Simulation summary

In experiments on Al4Ba (I4/mmm), the formation enthalpy is -28 kcal/mol (298 K). DFT (PBEsol) predicts that Al₄Ba (I4/mmm, tetragonal) has a heat of formation of -0.25 eV per atom. DFT (PBEsol) predicts that the (001) surface of Nb5Te4 (I4/m) (7.3 Å film) has an E_vac − E_F of 4.19 eV. EAM (force field) predicts that Ni₄Pd₈Pt₃Co (R3m, rhombohedral) has an isotropic shear modulus μ (Hill approximation) of 57.58 GPa, a Young's modulus (Voigt–Reuss–Hill average) of 157.8 GPa, an elastic tensor component C11 of 300.0 GPa, an elastic tensor component C12 of 166.6 GPa, an elastic tensor component C13 of 149.0 GPa and an elastic tensor component C33 of 294.2 GPa. PET-MAD-S 1.6 (machine-learned potential) predicts that ZnCu₂ (Cmcm, orthorhombic) has a V/N of 12.1 Å^3/atom. DFT (PBE) predicts that MoNbW₂Ti₄Si₈ (Amm2, orthorhombic) has a V/N of 15.0 Å^3/atom. MS2 predicts that a 2D form of MgGeSi₂O₆ (R3, rhombohedral) (layer count 2) (remark: doubtful) has an ionization potential of 3.09 eV. SevenNet-l3i5 (machine-learned potential) gives GeSi₂N₄ (I4̄2d, tetragonal) a heat of formation of -0.71 eV per atom. DFT (PBEsol) predicts that a (112̄0) slab of Zn₄MgS₅ (R3m, rhombohedral) (3.9 Å thick film) has an ionization potential of 6.33 eV.